* Cd1 Pb2 S1 Se2 [I4mm]: DFT-PBEsol energy of formation -0.50 eV per atom
* Ag4 Sc5 Sn1 [P4/mmm], constrained to the Sc₅Ag₄Al lattice: PET-OMat-S (machine-learned potential) elastic constant C44 46.69 GPa, Poisson's ratio (Hill average) 0.380
* Al3 Co1 Cu3 Pt1 [P4mm]: MACE-MPA-0 (machine-learned potential) elastic constant C44 101.3 GPa, Poisson's ratio (Hill average) 0.358
* Au1 Cu2 Pd6 Sn3 [Pmmm]: DFT (LDA) density of states within about 0.4 eV of the Fermi level 0.447 states/eV per atom
* cinnabar (mercury(II) sulfide), ε_biax = +1.5% in the (11-20) plane, all other strains zero: r2SCANh calculated smallest direct gap 2.659 eV [measured: unstrained HgS (hexagonal, P3121): band gap 2.0 eV (300 K)]
* Ag3P11 [Cm]: MN15-L median energy of the optical transitions 4.554 eV
* Mn2 Mo1 Ni1 O6 [R3], at 2 gigapascals: SOGGA11 density of states within about 0.2 eV of the Fermi level 0.524 states/eV per atom, spin polarisation near the Fermi level -53.92 %, largest spin moment on one atom 3.984 μB
* ZrHg2Sb [I-4m2]: DFT-PBEsol volume 21.7 Å³ per atom
* Cd1 S1 Se1 Sn1 [P2/m]: hybrid DFT (HSE06) calculated smallest direct gap 0.680 eV
* Cs1 O8 Sc1 Te2 [P-3m1], constrained to the ScCsSe₂O₈ lattice: DFT-PBEsol mean electron mass 0.52 electron masses
* C1 Hf1 Nb1 S1 [P6₃mc]: DFT (r2SCAN) volume 14.2 Å³ per atom
* Ag2 Cl6 Pu1 [C2/m]: DFT-PBEsol largest spin moment on one atom 4.013 μB
* Al1 Ti1 Zn1 [P6₃/mmc], [1-100] axis strained uniaxially by +2%: hybrid DFT (HSE06) calculated band gap 0.00 eV
* Ga2AlB2P5 [R3m], +1% uniaxial strain along [0001]: DFT-PBEsol hole mass (harmonic mean over directions) 0.310 m_e, energy relative to the unstrained cell 1.162 meV/atom, uniaxial stress, positive in tension 2.286 GPa
* Ti3VRu2Si4 [Amm2], +3% uniaxial strain along [010]: DFT (r2SCAN) density of states within about 0.2 eV of the Fermi level 0.601 states/eV per atom, spin polarisation near the Fermi level -8.80 %, largest spin moment on one atom 1.347 μB, energy relative to the unstrained cell 12.06 meV/atom, uniaxial stress, positive in tension 8.742 GPa
* FrLiHgSe2 [I-4m2]: DFT (r2SCAN) onset of strong absorption (10 per μm) 2.305 eV, reflectance at 589 nm 23.07 %, refractive index at 589 nm 2.809, extinction coefficient at 589 nm 0.313, refractive index at 193 nm 2.014, extinction coefficient at 193 nm 1.453
* Cu1 F6 K1 [R-3]: DFT (r2SCAN) energy of formation -1.63 eV per atom
* Cr1 Os3 [Pmmn]: hybrid DFT (HSE06) volume 13.2 Å³ per atom
* Ag1 Bi1 Cu1 [I4/mmm], [100] axis strained uniaxially by -2.4%: hybrid DFT (HSE06) density of states within about 0.2 eV of the Fermi level 0.339 states/eV per atom
* Mo4 Ta1 Ti1 [F-43m]: SevenNet-0 (machine-learned potential) bulk modulus 190 GPa
* Al3 Co4 Ge1 [Pmmm], [001] axis strained uniaxially by -1%: DFT-PBEsol longest distance from Al to its first shell of neighbours 2.865 Å, mean transverse strain 0.278 %
* Ge1 O8 Sb2 Sr1 [C2/m]: DFT (r2SCAN) calculated smallest direct gap 2.437 eV
* CrAu5As [P4/mmm]: WC (remark: not the ground state) net moment 0.59 μB per atom
* Hf1 Mo1 S2 Te2 [P3m1]: HSE03 (remark: doubtful: the average over energy may be far from the value at the Fermi level itself, and can even change the other way) density of states within about 0.2 eV of the Fermi level 0.289 states/eV per atom
* FePt3Ni12 [P4/mmm]: MACE-MPA-0 (machine-learned potential) (remark: without LO-TO splitting) top optical phonon 251 cm⁻¹
* RuFeCu4 [Pmmm]: SevenNet-0 (machine-learned potential) lowest optical phonon at the zone centre (negative if imaginary) 12.18 cm⁻¹
* Mo2 S6 W1, two-dimensional (2D) nanosheet, +1.5% equibiaxial in-plane strain: DFT (r2SCAN) ionization potential 5.94 eV
* Cr1 H1 O3 Sr2 [Immm]: DFT-PBEsol (remark: not the ground state) longitudinal speed of sound in a polycrystal 6.442 km/s, transverse speed of sound in a polycrystal 3.723 km/s, elastic Debye temperature 530.7 K
* Co2 Ge2 U1 [I4/mmm]: rVV10 net moment 0.60 μB per atom
* C₁₀H₈Cl₂CuI₂N₂ [P-1]: HSE06+D3(BJ) calculated band gap 2.98 eV
* Ba2 Co1 O6 Os1 [I4/mmm]: DFT-PBEsol (remark: not the ground state) net moment 0.39 μB per atom
* Cd1 Pb3 S4 [Pmn2₁]: DFT-PBEsol energy of formation -0.52 eV per atom